DFT results

| crystal | system | theory | remark | (+1/0) charge transition level above the VBM of amorphous InGaZn$_{4}$O$_{7}$ [eV] |
|---|---|---|---|---|
| an O vacancy near the interface of amorphous Al2O3 on amorphous InGaZn4O7 | 6.4 Å into the amorphous InGaZn4O7 from interface 1, at a site bonded to 1 Ga + 1 In + 2 Zn | TASK | one site in one model; a metastable level in HSE06; the same calculation in HSE06 missed its lab check | 1.10 |